With PET-OMat-S (machine-learned potential), we obtain for HfTaCN (R3m, No. 160) an enthalpy of formation of -1.17 eV per atom. Calculations on ordered Mg0.5Hg0.5Se0.75Te0.25 (Cm, No. 8) with PBE yield an enthalpy of formation of -0.65 eV per atom. With PBE, we obtain for TiSi3O8 (P-4, No. 81) an enthalpy of formation of -2.82 eV per atom. With LDA, we obtain for cubic HfO2 (Fm-3m) (remark: doubtful: it includes the strain energy of another functional's geometry) an enthalpy of formation of -3.85 eV per atom. Experiment gives HfO2 (phase not stated) a formation enthalpy of -271.5 kcal/mol (298 K). With WC, we obtain for SrCdPF (P4/nmm) an enthalpy of formation of -1.99 eV per atom. With SevenNet-l3i5 (machine-learned potential), we obtain for ZrNbCN (P4/mmm, No. 123) an enthalpy of formation of -1.11 eV per atom. With PBE+D3(BJ), we obtain for Cd6S5Se (P-4m2, No. 115) an enthalpy of formation of -0.71 eV per atom. With PBEsol, we obtain for cadmium iron oxide (CdFe2O4) (I41/amd, No. 141) an enthalpy of formation of -1.18 eV per atom. As measured, CdFe2O4 (Fd-3m) has a formation enthalpy of -1069.8 kJ/mol.